Calculations on CaSn3Se4 (Pm-3m) with r2SCAN+rVV10 yield an enthalpy of formation of -0.92 eV atom⁻¹. With PBE, we obtain for rhombohedral In₄Pd₅Tb (R3̄m) (remark: 4f moments left out) a magnetic moment of 0.00 μB per atom. With LDA against the same structure, we obtain for ZnTi₂N MAX phase (compare: structure) a LDA energy relative to the lower-energy structure reported for its trial of 52 meV/atom. With r2SCAN+U, we obtain for tetragonal CrCs₂F₅ (P4/mmm) a density of 3.97 g/cm3 and an E_compound − E_competing phases of -19 meV/atom. Calculations on monoclinic MnCoCuF₆ (Pc) with r2SCAN+U yield a site magnetic moment (max.) of 4.15 Bohr magnetons, a magnetization of 0.00 T and an energy of the lowest non-ferromagnetic order relative to the ferromagnetic state of -40.8 meV per magnetic atom. Calculations on monoclinic BePb₃O₄ (P2₁) with HSE06 yield an enthalpy of formation of -1.33 eV atom⁻¹. With HSE06, we obtain for cubic perovskite potassium trifluoronickelate a calculated bandgap energy of 6.19 eV. When it is measured, the band gap is 6.2 eV (cubic perovskite, approximate value). Calculations on RbGeH3 (R3m) with HSE06 yield a calculated Eg (direct) of 2.79 eV. With PBE, we obtain for cubic lanthanum titanium trioxide (Pm3̄m) a magnetic moment of 0.00 μB per atom. Experimentally, LaTiO3 (phase not stated) has a saturation moment per atom of 0.0014 μB (polycrystal, 4.2 K, weak ferromagnet, approximate value). Calculations on tetragonal Cu₃BSe₄ (I4̄2m) with HSEsol yield a calculated bandgap energy of 0.00 eV. Calculations on trigonal Ti₂NiN₃ (P3̄m1) with r2SCAN+rVV10 yield an enthalpy of formation of -1.29 eV atom⁻¹. With r²SCAN, we obtain for tetragonal Ga₅Fe₂ (I4/mmm) a site magnetic moment (max.) of 2.71 Bohr magnetons, a magnetization of 0.54 T, an absolute value of the spin polarization at EF of 23 % and an energy of the lowest non-ferromagnetic order relative to the ferromagnetic state of 14 meV per magnetic atom. Calculations on Na7NbSiS8 (P-4) with r²SCAN yield an enthalpy of formation of -1.25 eV atom⁻¹. With r²SCAN, we obtain for tetragonal CdAgHf₂ (P4/nmm) a magnetic moment of 0.00 μB per atom. Calculations on cubic TaScRa₂O₆ (Fm3̄m) with r²SCAN yield a calculated bandgap energy of 3.63 eV. With PBE, we obtain for cubic BePt (P2₁3) a modulus of elasticity in shear of 69 GPa and a Young's modulus of elasticity of 186 GPa.